First-principles data

formula & case & method & remark & NQCC C_Q for Ga-71 [MHz] \\
\hline
amorphous In-Ga-O with In:Ga = 1:5 & Ga atom (bonded to 6 O at 1.85 to 2.31 Å), defect-free quenched configuration #2 & HSE06 on r²SCAN geometries & such values missed their lab check; a learned potential made the glass & 27.9 \\